DFT results

| crystal | case | functional | minimum Ti-Ti interatomic distance in the cluster [Å] | nearest-neighbour distance to surface Se [Å] | Q_Bader of the cluster [e] | cluster net spin magnetic moment from Hirshfeld analysis [μ_B] | metal–support adhesion energy of the whole cluster, with the free cluster held in its adsorbed shape (positive if bound) [eV] |
|---|---|---|---|---|---|---|---|
| Ti_4 on single-layer WSe2 | lowest in energy among the heaped or upright isomers | r2SCAN+rVV10 | 2.57 | 2.41 | 2.21 | 2.2 | 4.45 |